Calculated properties

compound	symmetry	system	method	remark	result
Si dangling bond back-bonded to three C atoms near the SiO₂/4H-SiC(112̄0) interface	-	0.8 Å into the 4H-SiC from interface 1, total charge +1, reaction: Si-H + H on an anion → bare Si + H2	r²SCAN	one path at one site in one model; the H2 is bound to the site; only H's modes are counted; the same calculation in HSE06 missed its lab check	ΔZPE of the forward barrier for H -0.159 eV; zero-point energy of the transition state minus that of the reactant state, with deuterium -0.112 eV; ΔE_ZPE,rev (H) -0.010 eV; zero-point shift of the backward barrier, ²H -0.007 eV; ZPE(final state) − ZPE(initial state), H isotope -0.149 eV; zero-point energy contribution to ΔE of reaction, with deuterium -0.105 eV
zinc-blende GaP	F-43m	Mg on Ga's site next to Mg on Ga's site, charge -1, spin 1/2, about C2v symmetry, nucleus: Ga with 4 P at 2.31 to 2.37 Å, 2.31 Å from the atom with the most spin, mean of 2 alike	r²SCAN on HSE06 geometries	probably depends on the cell's size; the isotropic part lacks core polarization; in a test radical the isotropic part was over 25% off the all-electron value	⁶⁹Ga isotropic hyperfine coupling -36.3 MHz; ⁶⁹Ga anisotropic hyperfine parameter b (A∥ = a + 2b) -1.39 MHz